diamond cubic Si (No. 227), complex formed by substitutional Sn and substitutional In, charge 0, spin 1/2, about C3v symmetry, nucleus: Si with 3 Si at 2.33 to 2.35 Å and 1 In at 2.51 Å, 4.14 Å from the atom with the most spin, mean of 3 alike
functional: HSE06
remark: the isotropic part lacks core polarization
²⁹Si HFC A$_{xx}$ (principal value of smallest magnitude): 3.09 MHz
²⁹Si A-tensor principal component of second-largest magnitude: 3.68 MHz
²⁹Si HF tensor principal value A$_{ii}$ (largest in magnitude): -8.14 MHz